When a free-standing (111) film of 10 cation layers cut from polar orthorhombic (Pca21) Hf0.5Zr0.5O2 (polar axis c, Hf and Zr in alternate planes, with 4 H2O taken up on each face and 1 × (H⁺ taken off on the positive face and H⁺ added on the negative face) per 45 Å² cell) is calculated with one-shot HSE06 on r2SCAN+rVV10 orbitals and geometries (remark: not checked against measurements), the surface energy (mean of both faces, relative to the crystal and free H2O at 0 K) is -0.17 J/m², the energy relative to the bulk monoclinic (P21/c) phase and free H2O at 0 K is 42.5 meV per cation, the energy of the crystal that it was cut from relative to the bulk monoclinic (P21/c) phase is 66.1 meV per cation and the energy change from the bare film (per cell, taking up H2O, negative if favorable) is -9.031 eV.
We ran r2SCAN on r2SCAN+rVV10 geometries on a free-standing (110) film of 12 cation layers cut from anatase (I41/amd) TiO2 (with 1 HF taken up on each face per 25 Å² cell) (remark: not checked against measurements) and found that its surface energy (mean of both faces, relative to the crystal and free HF at 0 K) is 0.08 J/m² and its energy change from the bare film (per HF taken up, negative if favorable) is -1.981 eV.
When a substrate-free film with 6 layers of cations cut parallel to ($\bar{2}$01) from a theta-phase Al$_2$O$_3$ crystal (C2/m) (indexed using lattice parameters 11.8, 2.9 and 5.6 Å, 2×1 simulation cell, 2 HF per 41 Å² added to each of the two surfaces) is calculated with r2SCAN+rVV10 (remark: not checked against measurements), the surface energy (mean of both faces, relative to the crystal and free HF at 0 K) is -0.31 J/m², the energy relative to the bulk α (corundum, R-3c) phase and free HF at 0 K is 11.6 meV per cation, the energy of the crystal that it was cut from relative to the bulk α (corundum, R-3c) phase is 76.9 meV per cation and the energy change from the bare film (per HF taken up, negative if favorable) is -2.480 eV.
We ran LDA on r2SCAN+rVV10 geometries on a free-standing (101) film of 8 cation layers cut from non-polar orthorhombic (Pbcn) HfO2 (indexed on a 4.9 × 5.7 × 5.2 Å cell, with 2 H2O taken up on each face per 41 Å² cell) (remark: the same calculation in r2SCAN+rVV10 missed its lab check) and found that its surface energy (mean of both faces, relative to the crystal and free H2O at 0 K) is 0.22 J/m².